tetragonal CaTiPd₂Bi₂ in I4̄2d, temperature: 300 / r²SCAN / maximum directional lattice thermal conductivity at 300 K from the Boltzmann transport equation with r2SCAN: 3.50 W m⁻¹ K⁻¹ / direction-averaged phonon thermal conductivity of the isotopically pure crystal at 300 K from the Boltzmann transport equation with r2SCAN: 3.42 W m⁻¹ K⁻¹ / four-phonon scattering fraction for heat-carrying modes at 300 K from the Boltzmann transport equation with r2SCAN: 6.0 % / cutoff MFP giving half of the total lattice thermal conductivity at 300 K by the BTE with the r2SCAN meta-GGA: 59.1 nm / r2SCAN-BTE κ_l ∥ a at 300 K: 3.50 W m⁻¹ K⁻¹ / r2SCAN lattice thermal conductivity κ_L in the b direction at 300 K from the phonon Boltzmann equation: 3.50 W m⁻¹ K⁻¹